Computed values

With TPSSh, we obtain for MgBe5S2Te4 (P3m1, trigonal) (-1.5% strain applied along the [0001] axis) a calculated band gap of 1.44 eV. Calculations on Hf4BN (Cmmm, orthorhombic) with DFT (PBEsol) yield a density of states within about 0.2 eV of the Fermi energy of 0.580 states/eV per atom, an isotropic shear modulus μ (Hill approximation) of 85.25 GPa, a Young's modulus (Voigt–Reuss–Hill average) of 219.9 GPa, a Drude ħω_p (rms average over x, y and z) of 3.664 eV, a directionally averaged resistivity–mean free path product of 14.25 10⁻¹⁶ Ω m² and a ν_VRH of 0.289. Calculations on Zr2TiC3 (Immm, orthorhombic) with MS-B86bl yield a cell volume per atom of 12.2 Å³ per atom. Calculations on MoPtS2Se2 (P-6m2, hexagonal) with rVV10 yield a formation energy from the elements of -0.23 eV per atom. With DFT (PBEsol), we obtain for LaMoN3 (Pmc21, orthorhombic) (remark: doubtful: it relaxed to a cell whose proportions differ from the given one's by over 8%) an electron band mass of 0.40 mₑ. Calculations on Li2GeSe3 (Imm2, orthorhombic) (+2% biaxial strain parallel to (001)) with PET-MAD-S 1.6+D3(BJ) (machine-learned potential) yield a strain energy per atom of 2.454 meV per atom and an average in-plane normal stress (+ tensile, − compressive) of 0.826 GPa. With rVV10, we obtain for ZrMoSe3Te (P3m1, trigonal) (under an applied pressure of 2 GPa) a cell volume per atom of 23.5 Å³ per atom. Calculations on ZrTiPbO2 (Cmcm, orthorhombic) with SevenNet-l3i5 (machine-learned potential) (remark: doubtful: it relaxed to a cell whose proportions differ from the given one's by over 8%) yield a lowest optical phonon frequency at Γ (imaginary shown as negative) of 51.76 cm^-1. With PET-OMat-S+D3(BJ) (machine-learned potential), we obtain for SbSeI (P63mc) an isotropic shear modulus μ (Hill approximation) of 12.18 GPa, a Young's modulus (Voigt–Reuss–Hill average) of 31.15 GPa, a stiffness matrix element C11 of 50.28 GPa, a stiffness matrix element C12 of 21.35 GPa, a stiffness matrix element C13 of 12.07 GPa and a stiffness matrix element C33 of 29.78 GPa. Calculations on B3NP2 (Imm2) (+1.5% uniaxial strain along [010]) with DFT (r2SCAN) yield a strain energy per atom of 3.199 meV per atom and an axial stress under uniaxial loading (tensile positive) of 7.248 GPa. Calculations on HfSn2S6 (P-3m1, trigonal) (same cell size and shape as HfSn2Se6) with rev-vdW-DF2 yield a lowest optical phonon frequency at Γ (imaginary shown as negative) of -31.16 cm^-1. Calculations on CaLaZnCu (P3m1, trigonal) with DFT (PBEsol) yield a formation energy from the elements of -0.08 eV per atom.